{"formula": "GaCrO3", "sg": "R3c", "xc": "r2SCAN meta-GGA", "lattice parameter along the a axis [Å]": 5.006, "lattice constant c [Å]": 13.50}
{"formula": "Zn2BeMg2S5", "sg": "R3m", "case": "chlorine-for-sulfur substitution (next to 1 Be and 3 Zn), 1-in-20 replacement", "xc": "DFT (PBEsol)", "lattice parameter along the a axis [Å]": 3.799, "lattice constant c [Å]": 47.11, "average of the 4 shortest interatomic distances from the doping site [Å]": 2.454, "per-atom volume change ΔV/V_0 [%]": 0.964}
{"formula": "beta-indium monoselenide", "xc": "PBE+D3(BJ)", "lattice parameter along the a axis [Å]": 4.033, "lattice constant c [Å]": 16.77, "measured": "a = 4, c = 16.62 Å (β, exfoliated flakes, X-ray diffraction)"}
{"formula": "MnSc2GeTe5", "sg": "P3m1", "xc": "rev-vdW-DF2", "lattice parameter along the a axis [Å]": 4.125, "lattice constant c [Å]": 16.94}